First-principles data

* α-quartz SiO2(0001) with 9.7 geminal silanols per nm², recoil ejection of OH from the surface, kick along the outward normal to the group OH as a whole, which has 1 O-Si bond to the surface and whose O lies 0.01 Å below the highest atom, 1.44 nm² cell at 0 K: RPBE on r2SCAN geometries (remark: not checked against measurements) frozen-atom removal energy (to take neutral OH far away with every atom frozen) 5.85 eV
* clean amorphous InGaZnO4, surface O atom (bonded to H, Ga and In; level with the adsorbate-free surface's top heavy atom) beside reacted acetic acid (split into C2H3O2 (on In and Zn) and H (on O)), at a coverage of 0.86/nm²: r2SCAN ΔSCF on r2SCAN+rVV10 geometries (remark: its lab check passed, but had no case like this; one small patch, and a learned potential made the glass; other products may be lower) core-level O 1s binding energy (from the vacuum level of the adsorbate-free surface, calibrated to one measured line) 538.64 eV, core-level O 1s binding-energy shift (relative to the substrate's own line) 2.60 eV, initial-state part of the O 1s shift (relative to the substrate's own line) 1.40 eV, final-state (screening) part of the O 1s shift (relative to the substrate's own line) 1.20 eV
* amorphous HfO2 with 6.7 OH per 100 Å² of surface, reaction [C4H9S]* + Hf(NEtMe)4 → NEtMe* + [C4H9S]Hf(NEtMe)3 (Hf(NEtMe)4 = tetrakis(ethylmethylamido)hafnium) at a full inhibitor layer of butanethiol (bound by BuSH + OH* → C4H9S* + H2O; 3.3 per nm²), less one molecule per cell,, A = 1.19 nm² per cell: ωB97M-V//r2SCAN+rVV10 (remark: not checked against measurements; one patch of a glass that a learned potential made) reaction energy (from the separated reactants to the adsorbed products) 0.16 eV